compound  space group  system  theory  remark  result
Sr2Cu  I4/mmm  (110) surface, 8.0 Å film  HISS  -  density of states within about 0.2 eV of the Fermi level 0.803 states/eV per atom
Sc2Te3  Immm  -  WC  -  theoretical gap between filled and empty levels 0.000 eV
AlAsO4  Cmmm  (100) surface, 12.0 Å film  HSE12  doubtful: it includes the strain energy of another functional's geometry  surface energy 2.77 J/m2
δ-Mn2GeO4(010) surface  -  13.9 Å film  DFT (LDA)  not the ground state  density of states within about 0.2 eV of the Fermi level 0.251 states/eV per atom; spin polarisation near the Fermi level 47.48 %; largest spin moment on one atom 4.335 μB
monoclinic Hf6C5O  C2/m, #12  neutral Hf vacancy defect (v_Hf) (site 1 of 2), 36-atom cell, from the pure elements  PET-OMat-S (machine-learned potential)  -  formation energy 6.21 eV
tetragonal YHf4Ru5(110) surface  P4/mmm, #123  4.6 Å film  DFT-HSE06  -  theoretical band gap 0.00 eV
monoclinic Ta2Nb9  C2/m, #12  -  PET-OMat-S (machine-learned potential)  without LO-TO splitting  highest zone-center phonon frequency 193 cm-1
tetragonal Hf5Ru4Co(101) surface  P4/mmm, #123  9.4 Å film  DFT-r2SCAN  -  surface energy 2.77 J/m2
tetragonal MgRhZn  I4mm, #107  Ag dopant on a Mg site (Ag_Mg), 1 in 9  DFT-PBEsol  doubtful  substitution energy 0.56 eV
trigonal Sr3ScFe2O9  P-3m1, #164  Ba dopant on a Sr site (Ba_Sr) (site 2 of 2), 1 in 9  DFT-r2SCAN  doubtful  spin polarisation near the Fermi level 67.16 %
Sn4GeSi3  P1  neutral Sn vacancy (next to 2 Si and 2 Sn), 32-atom cell, from the pure elements  DFT-r2SCAN  -  formation energy 1.56 eV
AgSn5Sb4  Fmmm  Al substituting for Sn (next to 1 Ag and 5 Sb), 1 in 15  DFT-r2SCAN  -  substitution energy 0.17 eV
monoclinic ordered Si2.5Ge1.5C  Cm, #8  -  DFT-r2SCAN  -  volume 16.5 Å³/atom
hexagonal HfMo2N3  P6322, #182  neutral Hf-on-Mo antisite (Hf_Mo) (site 2 of 2), 36-atom cell  DFT-PBEsol  -  density of states within about 0.4 eV of the Fermi level 0.366 states/eV per atom
RbK2OsO4  I-4m2  (100) surface, 6.3 Å film  DFT-PBEsol  -  largest spin moment on one atom 0.389 μB
orthorhombic Ca2Zn2S3O  Pmm2, #25  -  MACE-MPA-0 (machine-learned potential)  doubtful: the cell and its end members may not have kept one structure  energy of mixing from CaZnO2 and CaZnS2 in the Pmmn structure 93.42 meV/atom
hexagonal ZrAuCu  P-6m2, #187  Pd dopant on an Au site (Pd_Au), 16.7% Pd  DFT (LDA)  -  density of states within about 0.4 eV of the Fermi level 0.667 states/eV per atom
rhombohedral ordered RbMo0.5W0.5Cl6  R-3m, #166  -  SevenNet-0 (machine-learned potential)  doubtful: it relaxed to a cell whose proportions differ from the given one's by over 8%  formation energy -1.27 eV/atom
Na3Sr2CaSb2Bi  Amm2  (010) surface, 7.0 Å film  AM05  -  electron affinity 1.79 eV
ScAl2Si2  P-3m1  (11-20) surface, 10.3 Å film  DFT (LDA)  -  density of states within about 0.2 eV of the Fermi level 0.373 states/eV per atom
orthorhombic TaMn4Cr  Amm2, #38  -  DFT-PBEsol  -  mean distance from Mn to its 8 nearest neighbours 2.492 Å
tetragonal YScSb(100) surface  P4/nmm, #129  10.7 Å film  DFT (LDA)  -  work function 3.69 eV
triclinic CsInBr3  P-1, #2  -  DFT-PBEsol  -  lattice constant a 6.070 Å; lattice constant b 7.981 Å; lattice constant c 9.255 Å
trigonal Hf2NbC3  P-3m1, #164  -  SevenNet-l3i5 (machine-learned potential)  -  lowest optical phonon at the zone centre (negative if imaginary) 103.0 cm⁻¹